## Ca3AsN in Pm-3m, #221, (100) surface, terminated by half a plane of Ca2N, with CaAs beneath
r²SCAN results
vertical relaxation of surface nitrogen (negative towards the centre of the slab): -0.15 Å

## SrCa8Sb6 in R-3, #148, (10-10) surface, SrCa8Sb6-terminated, with SrCa8Sb6 beneath
r²SCAN+rVV10 results
vertical relaxation of surface antimony (negative towards the centre of the slab): 0.08 Å
vertical relaxation of surface strontium (negative towards the centre of the slab): -0.23 Å

## Ca3Al2P4 in C2/c, #15, (10-1) surface, Al-terminated, with CaP beneath
r²SCAN results
vertical relaxation of surface aluminum (negative towards the centre of the slab): -0.65 Å

## Zr5FeSb3 in P6_3/mcm, #193, (10-10) surface, terminated by 2 Sb, with 2 Zr beneath
r²SCAN results
vertical relaxation of surface antimony (negative towards the centre of the slab): 0.11 Å

## SrCaN2 in C2/m, (31-1) surface, ending in Ca over Sr2N4
r²SCAN results
vertical relaxation of surface calcium (negative towards the centre of the slab): -0.01 Å

## CeOs4B4 in P4_2/n, #86, (100) surface, terminated by half a plane of Ce, with Os beneath
r²SCAN results
vertical relaxation of surface cerium (negative towards the centre of the slab): -0.24 Å

## CoZn13 in C2/m, #12, (100) surface, Zn-terminated, with 2 Zn beneath
r²SCAN results
vertical relaxation of surface zinc (negative towards the centre of the slab): -0.26 Å

## Ti2Pt2GaBi in I-42d, (001) surface, ending in half a plane of Pt over Ti
r²SCAN results
vertical relaxation of surface platinum (negative towards the centre of the slab): -0.39 Å